DFT results

## FeCoGe4 [Cmmm]
r2SCAN results
enthalpy of formation: 0.11 eV atom⁻¹

## NiZn2Si2 [C2/m]
r2SCAN results
volume-specific absorption cross-section σ_abs/V of a small sphere in H₂O (400–700 nm): 9.1 μm²/μm³
volume-specific absorption cross-section σ_abs/V of a small sphere in H₂O (700–1350 nm): 4.6 μm²/μm³

## ErCo2Si2 [I4/mmm]
r2SCAN results
hyperbolic window width: 0.00 eV
average interband dielectric loss factor ε″ over the 800–2500 nm band: 32

## bismuth diselenide (BiSe2) [C2/m]
r2SCAN+rVV10 shifted to the HSE06 gap results
refractive index (589 nm, 16° from c): 3.77
index of refraction along b at a wavelength of 589 nm: 3.92
589 nm refractive index along an indicatrix axis inclined at 11° to a: 5.23

## Rb2KAg3As2 [R-3m]
r2SCAN+rVV10 results
electron DOS effective mass: 0.49 mₑ
N_C (300 K): 8.5e+18 cm^-3
spacing of the two lowest CBs: 0.77 eV
hole mass: 1.3 mₑ
valence-band density-of-states effective mass: 3.5 mₑ
effective density of states at the valence band edge at 300 K: 1.6e+20 cm^-3

## Ba2Rh2Zn [Immm]
r2SCAN results
color coordinate L*: 73
CIELAB a*: 4
b*: -2
chroma C*: 4

## Sc2MnRh5B2 [P4/mbm]
r2SCAN results
scandium site moment: -0.10 μ_B
manganese site moment: 3.89 μ_B

## La2Sc2Pt2O [I4/mmm]
r2SCAN results
interband imaginary permittivity ε″ at 3 eV: 8.5
interband imaginary permittivity ε″ at 5 eV: 7.8